Simulation summary

| formula | symmetry | system | theory | ER of the wire-grid polarizer (WGP) at 365 nm [dB] | optical transmission through the wire-grid polarizer (WGP) at 365 nm [%] |
|---|---|---|---|---|---|
| Li4CuAgSb2 | P-4m2 | - | Meep, on r2SCAN+rVV10 with the gap of HSE06 | 57.5 | 57 |
| Lu5In5Te8Se2 | R-3m | gap: HSE06, wavelength: 365, period: 100, width: 30, height: 180 | Meep, on r2SCAN with the gap of HSE06 | 64.9 | 52 |
| SrCaMg4BiSb3 | P3m1 | gap: G0W0, wavelength: 365, period: 100, width: 30, height: 150 | Meep, on r2SCAN with the gap of G₀W₀@r2SCAN | 32.9 | 54 |
| SnGe4Se5 | Pnma | - | Meep, on r2SCAN+rVV10 with the gap of HSE06 | 42.0 | 59 |
| TiTaRe2 | Fm-3m | - | Meep, on r2SCAN | 56.7 | 57 |
| InSn3As | Pmn2_1 | gap: HSE06, wavelength: 365, period: 100, width: 30, height: 150 | Meep, on r2SCAN | 47.5 | 61 |